Calculated properties

formula & space group & system & method & polar optical phonon scattering rate of electrons in the pure crystal at 900 K [per ps] & deformation potential Ξ of the conduction band [eV] & high-frequency dielectric constant used as input to AMSET \\
\hline
BeZn3Te4 & P-43m & temperature: 900, carriers: electrons, doping: 19 & r2SCAN & 116.4 & 3.7 & 7.6 \\